Calculated properties

compound & symmetry & system & functional & remark & result \\
\hline
Ga1 Sb1 & F$\bar{4}$3m & undissociated 60° dislocation, Burgers vector 1/2⟨110⟩, line along ⟨110⟩, glide plane (111), core structure: glide set, with a 5/7 ring and a single period, dipole array with cores 21 Å apart & HSE06 on r²SCAN geometries & not checked against measurements & line energy (core and elastic parts, mean of the Ga and Sb cores) 0.775 eV/Å \\
Ir & Fm-3m & 1/2⟨110⟩ edge dislocation, Burgers vector 1/2⟨110⟩, line along ⟨112⟩, glide plane (111), dipole array with cores 24 Å apart & r²SCAN on PBEsol geometries & not checked against measurements & line energy (core and elastic parts) 2.172 eV/Å \\